DFT results

LaWB4 in Pbam, (120) surface by DFT (r2SCAN) => γ_surf 2.1 J m⁻²
(110)-oriented Ir4Si5 surface in P2_1/m by DFT (r2SCAN) => γ_surf 1.6 J m⁻²
(211)-oriented Ca8Pd7Ag surface in Pm-3m by DFT-PBEsol => γ_surf 0.8 J m⁻²
(041)-oriented Tl2SnTeS2 surface in Cmcm by r2SCAN+rVV10 => γ_surf 0.3 J m⁻²